DFT results

formula; space group; system; theory; remark; result
the reaction CHCHO* + O* → CHCO* + OH* on Rh(100); -; -; rev-vdW-DF2; -; "r(C···H) of the scissile bond in the transition structure 1.47 angstrom; transition-state H–O distance for the bond being formed 1.25 angstrom; imaginary frequency of the transition state (magnitude, rigid slab) 1637 1/cm; q_Bader(ads) at the TS -1.16 e; zero-point vibrational energy correction to the forward reaction barrier -0.16 eV"
amorphous In-Ga-Zn-O (In:Ga:Zn = 10:1:1); -; "O atom (bonded to 3 In; 3.37 Å from the defect) at an O vacancy holding one H (charge -1; as H on metal; the missing O was bonded to 2 In and 1 Ga; nearest metals In at 1.6 Å, In at 2.1 Å, Ga at 2.4 Å, Zn at 3.6 Å and In at 3.9 Å)"; LAK on r2SCAN geometries; "such values missed their lab check; a learned potential made the glass; it may ionize in a larger cell; metals trap two of the electrons, and in HSE06 such forms are almost never as stable as charge +1"; ¹⁷O quadrupole coupling constant (C_Q) 4.87 MHz
w-aluminum nitride; -; osmium at the aluminum position, charge -1, spin 1, about C3v symmetry, nucleus: N with 4 Al at 1.88 to 1.90 Å, 3.61 Å from the atom with the most spin, mean of 3 alike; HSE06 hybrid DFT; -; site-projected net spin of p character (PAW sphere) 0.004 electrons
aqueous conversion of [Zr(C6H10NO4)(OH)(H2O)2] (capped octahedral, singlet, ligand bound by 2 alcohol O, 1 amine N and 1 carboxyl O) to [Zr(C6H11NO4)(OH)2] (octahedral, singlet, ligand bound by 1 alcohol O, 1 alcohol OH, 1 amine N and 1 carboxyl O, protonated at coordinated alcohol O); -; "balanced by liquid water; ligand, in any protonation state: bicinate"; r2SCAN-D4/SMD//B3LYP-D4 with no outer waters; not checked against measurements; ΔG°(25 °C) -6.6 kJ/mol
reaction Ru(tmm)(CO)3* → Ru(tmm)(CO)2* + CO* on Ru(10-15) precovered with 8.9 O per nm²; -; 1.69 nm² cell, tmm: trimethylenemethane; RPBE//rev-vdW-DF2; "the layer has a lower arrangement that the search missed; the barrier may be far too high, as the path may not begin at the reactant's lowest pose; the layer rearranges into a higher form than its reference, and a lower one may exist; the search may have missed a lower arrangement of the layer; the clean surface's value is doubtful"; TS energy shift, covered minus clean surface, gas-referenced 2.37 eV
InGaZnO4; P2/m; F on O's site next to Li on Zn's site, with its cations ordered, on the O site with 3 In + 1 Zn neighbours at a mean 2.12 Å, net spin 2 μB at charge +2 and 1 μB at charge +1; DD-r2SCAN; "from an extrapolated curve; such barriers missed their lab check, and real ones can be far lower"; "height of the crossing point above the initial-state minimum in the configuration coordinate diagram, electron capture at q = +2 0.84 eV; Marcus electron-capture barrier, q = +2 1.14 eV; classical activation energy for hole capture at charge +1, from the CC diagram 0.08 eV; nonradiative hole capture barrier in the Marcus approximation, charge state +1 before capture 0.09 eV"
GaSb:Mg (F-43m, [Mg] = 1.1×10²¹ cm⁻³, 6.25% of the Ga sublattice); -; periodic array of neutral dopants, at the undoped r2SCAN+rVV10 lattice, no spin-orbit coupling; r2SCAN meta-GGA; the same calculation in HSE06 missed its lab check; "calculated ΔEg (undoped host, same hole density, jellium background) 0.001 eV; upward shift of the absorption onset energy (pristine host, same hole density, uniform neutralising background) 0.710 eV; optical mass m_opt with the acceptors replaced by host atoms and jellium at the same hole count 0.350 m_0; unscreened plasma frequency ħω_p (undoped host, same hole density, compensating jellium) 2.08 eV"
cubic AlOs; Pm-3m, cubic; antimony diffusing by the vacancy mechanism, on Al's site, paired with a vacancy of Al; PBEsol on r2SCAN geometries; "the same calculation in r2SCAN missed its lab check; an upper bound"; extrinsic diffusion activation energy (fixed vacancy concentration) 3.58 eV
polar orthorhombic (Pca21) Hf0.5Zr0.5O2; -; clamped to the polar phase's (101) plane at +3% biaxial strain, in its own lowest orientation, one quasi-random Hf16Zr16O64 cell; r2SCAN+rVV10; not checked against measurements; "pseudocubic lattice parameter, shortest axis 5.074 angstrom; middle pseudocubic lattice parameter 5.191 angstrom; longest pseudocubic lattice parameter 5.272 angstrom"
fluorinated monoclinic HfO2(001), with 7.6 bridging F per nm², then modified (added HF: 0.9 per nm²); -; recoil ejection of H from the surface, kick along the outward normal to the H atom, which has 1 H-O bond to the surface and lies 0.04 Å below the highest atom, 1.06 nm² cell at 0 K; r2SCAN meta-GGA; -; "length of the H-O bond anchoring it to the surface prior to recoil 0.97 angstrom; QTAIM charge of the kicked H atom prior to the kick 0.71 e; mean Bader charge on the bonded O neighbors before the kick -1.32 e"
4H-silicon carbide; -; oxygen–vacancy defect pair (O_i–V_Si), on the hexagonal site of Si, net spin 0 μB at charge 0 and 1 μB at charge -1; HSE06 hybrid DFT; "the same atoms are lower as another defect; the spin is unsure; may be a broken-symmetry spin state"; "ΔQ (0/-1) 1.59 amu^½ Å; largest atomic displacement between the 0 and -1 charge states 0.33 angstrom"
bare wurtzite ZnO(10-10) surface; -; "surface O atom (bonded to H and 3 Zn; level with the adsorbate-free surface's top heavy atom) beside reacted hexafluoroacetylacetone (enol) (split into C5HF6O2 (on Zn) and H (on O)), coverage 0.75 per nm²"; r2SCAN on r2SCAN+rVV10 geometries; other products may be lower; "O Bader charge (ground state) -1.28 e; QTAIM charge of O in the presence of the core hole, including the hole's charge -0.84 e"
HZO; Pc, monoclinic; interstitial nitrogen, net spin 0 μB at charge -1 and 1 μB at charge -2; HISS; one charge is never the lowest (negative U); "ΔQ (-1/-2) 3.46 amu^½ Å; largest atomic displacement between the -1 and -2 charge states 0.42 angstrom"
VSi2; P6222; O trapped at a vacancy of V, O next to 3 Si; r2SCAN meta-GGA; -; "lowest of the three local vibrational mode energies of O (host atoms fixed) 43 meV; O vibrational energy ħω (middle of three modes, frozen host lattice) 55 meV; energy of the highest of the three local vibrational modes of O in a frozen host lattice 68 meV"
α-calcium fluoride; -; vacancy–vacancy defect pair (V_F–V_F), in its lowest form at each charge; HSE06 hybrid DFT; not checked against measurements; "V_rel (q = -1, EF = VBM) 9.6 Å3; V_rel (q = -1, EF = CBM) -2.6 Å3"
β-Si3N4 (0001) surface without adsorbates; -; "F atom (in F4Mo; bonded to Mo, and to Si of the surface) of reacted MoF6 (split into F3Mo (on N) and 3 × F (on Si)), coverage 0.67 per nm²"; HSE06 ΔSCF on r2SCAN+rVV10 geometries; "not checked against measurements; the surface is metastable, as it has a lower form; other products may be lower"; F 1s core-electron binding energy shift (ΔCEBE) relative to F bound to Mo in an isolated MoF6 molecule -0.61 eV
first intermediate in the aqueous cleavage of the Si-C bond of SiF3-C6H5 (a cluster model of a low-k film, as made or after a plasma) by OH⁻; -; "3 further explicit waters, etchant at 1 mol/L, associative path; at this point: adduct"; ωB97M-V/SMD//B3LYP-D4; -; "Si-C Wiberg bond order (bond to the leaving group) 0.71; IAO partial charge of the central Si 1.91 e; q_IAO(leaving C) -0.44 e; Si–O Wiberg index for the newly created bond 0.70"
dissociation of adsorbed SiH4 into adsorbed SiH3 and H on the I-covered, Si-terminated TaSi2(10-12) surface (6.5 I nm⁻²); -; 1.53 nm² cell; harmonic transition-state theory on optB88-vdW//rev-vdW-DF2; "the same calculation in rev-vdW-DF2 missed its lab check on clean surfaces' barriers; the barrier may be far too high, as the path may not begin at the reactant's lowest pose; the surface itself rearranges; the layer rearranges into a higher form than its reference, and a lower one may exist; the search may have missed a lower arrangement of the layer; getting through the layer probably has a higher barrier"; log10 of the reactive sticking probability at 300 °C, assuming no blocking by the layer -11.8
amorphous Ga-Zn mixed oxide with a molar Ga-to-Zn ratio of 1:2; -; "Zn atom (with a share of the trapped electrons; neighbours O at 1.95, 1.96 and 2.07 Å; nearest metal Zn at 2.45 Å; 1.98 Å from the defect) at an O vacancy holding one H (charge -1; as H on metal; the missing O was bonded to 1 Ga and 3 Zn; nearest metals Zn at 1.7 Å, Ga at 1.9 Å, Zn at 1.9 Å, Zn at 2.0 Å and Zn at 3.5 Å)"; LAK ΔSCF on r2SCAN geometries; "not checked against measurements; a learned potential made the glass; it may ionize in a larger cell; metals trap two of the electrons, and in HSE06 such forms are almost never as stable as charge +1; without the cell's charged background, about 0.2 eV higher per unit of positive charge"; Zn 2p core-level binding energy shift relative to the Zn average in the defect-free film -0.49 eV
monoclinic zirconium dioxide; P2_1/c, monoclinic; gallium–gallium defect pair (Ga_Zr–Ga_Zr), charge -1, spin 1/2, about C1 symmetry, nucleus: Ga with 4 O at 1.91 to 1.94 Å, part of the defect, 2.61 Å from the atom with the most spin; HSE06 hybrid DFT; "this charge is never the stable one; the isotropic part lacks core polarization"; "Fermi contact term for ⁶⁹Ga -46.7 MHz; anisotropic part (A∥ − a_iso)/2 of the ⁶⁹Ga hyperfine interaction -1.01 MHz"
oxygen at the coincidence-lattice interface between Mo(110) and the N-terminated (000-1) face of wurtzite-structure AlN; -; one solute atom per 0.84 nm², matched at 6:5 surface cells, rotated by 19.5°, AlN strained by 1.4% and -0.6%; DFT (PBEsol); "not checked against measurements; an idealized interface, with no sites tried inside the AlN; a lower, rearranged form isn't counted"; E_seg,min (from a bulk Mo interstitial site, negative if bound) -2.33 eV
F/a-Al2O3 at 7.2 F atoms nm⁻²; -; C atom (bonded to H and 2 C, and to Al of the surface) of intact adsorbed MgCp2, coverage 0.90 per nm²; r2SCAN on r2SCAN+rVV10 geometries; "one small patch, and a learned potential made the glass; the surface is metastable, as it has a lower form; partly dissociated, with a bond stretched by over 18%; a bond of the surface opens"; "C Bader charge (ground state) -0.59 e; QTAIM charge of C in the presence of the core hole, including the hole's charge -1.46 e; Bader electrons gained by the adsorbate upon core-hole creation (overestimates the charge transfer) 0.13"
scission of surface-bound Ir(CH2CHCH)(CO)3 into surface-bound Ir(CO)3 and CH2CHCH on Ir(100); -; -; r2SCAN+rVV10//rev-vdW-DF2; this method puts whole depositions too far uphill; ΔE_rxn (species adsorbed separately) -0.52 eV
SiHMe3 adsorbed on hydroxylated rutile SnO2(110), with 4.7 terminal OH and 4.7 bridging OH per nm²; -; coverage 0.78 per nm², reacted: split into SiC3H9 (on O) and OH (with O from the surface, unbound), 1 Si-H bond opened; RPBE-D3//r2SCAN+rVV10; "not checked against measurements; electrons probably enter the slab's conduction band, so it's sensitive to the cell and method; depends on the slab's thickness; other products may be lower"; reactive adsorption energy from the gas (negative if exothermic) -1.15 eV
adsorbate-free GaSb(110); -; "reaction NH2N(CH3)2(g) → NH2* + N(CH3)2* (dissociative adsorption; NH2 goes to the Sb atom and N(CH3)2 to the Ga atom) at two bonded surface atoms (bare Ga and bare Sb), 1.58 nm² cell"; r2SCAN+rVV10; -; "zero-point correction to E_ads before reaction 0.08 eV; zero-point energy correction to the reaction energy from the separated reactants to the product -0.01 eV"
amorphous In-Zn mixed oxide with a molar In-to-Zn ratio of 2:1; -; "Zn atom (bonded to 4 O; 3.59 Å from the defect) at an O vacancy (charge 0; the missing O was bonded to 3 In and 1 Zn; nearest metals In at 1.2 Å, In at 2.2 Å, In at 2.4 Å, Zn at 2.6 Å and In at 3.6 Å)"; HSE06 on r2SCAN geometries; "such values missed their lab check; a learned potential made the glass; it may ionize in a larger cell"; ⁶⁷Zn quadrupolar coupling constant C_Q 22.5 MHz
an uncharged 180° domain wall in a CuInP2S6-type monolayer of CuYP2Se6; -; started between two rows of mobile ions, two walls per 2 cells; r2SCAN+rVV10; "not checked against measurements; the wall may be at a saddle, and functionals differ widely"; "σDW (negative if stripe domains are more stable) -4.17 meV/Å; peak polar displacement between the walls normalised to that of the uniformly polarised layer 1.04"
monoclinic gallium(III) oxide; -; potassium at the gallium position, charge +1, spin 3/2, on the Ga site with 4 O at a mean 1.84 Å, about C1 symmetry, nucleus: O with 2 Ga at 1.98 to 1.99 Å and 1 K at 2.22 Å, with the most spin; HSE06 hybrid DFT; a lower, rearranged state exists; site-projected net spin of p character (PAW sphere) 0.706 electrons
heavily In-doped α-Ga2O3 (R-3c), [In] = 6.5×10²⁰ cm⁻³ (1.56% of Ga sites); -; periodic array of neutral dopants, at the undoped r2SCAN lattice, no spin-orbit coupling; TASK on r2SCAN geometries; the same calculation in HSE06 missed its lab check; calculated shift in bandgap energy from the undoped to the doped crystal (host-like band edges) 0.004 eV
one sulfur atom introduced into the amorphous TiN structure; -; in one cell, at the highest saddle of the easiest endless path, with nearby atoms Ti 2.22, Ti 2.25, Ti 2.32, Ti 2.39, Ti 2.47 Å away, without zero-point energy; r2SCAN meta-GGA; "not checked against measurements; a site's energy may be too low, if the glass itself settled; a most stable site has a host atom moved to another place, and a lower one may have been missed; an unconverged hop may be higher; for H in metallic glasses such barriers are mostly above the measured ones; a learned potential made the glass"; diffusion activation energy 4.37 eV
shorted parallel-plate capacitor made of (0001)-oriented WZ Al0.67Sc0.33N and (111)-oriented, titanium-terminated TiN electrodes; -; 8 cation planes thick, ordered alloy with zigzag chains of the rarer cation, rock-salt TiN strained to fit the film, abrupt single-domain model, with W in place of the metal of the electrode's first plane at its top interface, polarized away from the top interface; HSE06 band edges on the r2SCAN+rVV10 line-up; "this method missed its lab check; the electrode is strained by up to 5.6%; an electrode reconstructed"; "Φn (P pointing away from the interface) 1.08 eV; electron barrier height for polarization directed toward the interface 2.06 eV; p-type Schottky barrier with polarisation pointing away from the interface 3.23 eV; hole Schottky barrier height with polarization pointing toward the interface 2.25 eV"
amorphous Ga-Zn mixed oxide with a molar Ga-to-Zn ratio of 5:1; -; "Zn atom (bonded to 4 O; 3.74 Å from the defect) at an O vacancy (charge 0; the missing O was bonded to 2 Ga and 1 Zn; nearest metals Zn at 1.6 Å, Ga at 1.7 Å, Ga at 1.7 Å, Ga at 3.2 Å and Ga at 3.7 Å)"; HSE06 on r2SCAN geometries; "such values missed their lab check; a learned potential made the glass"; ⁶⁷Zn quadrupolar coupling constant C_Q 16.1 MHz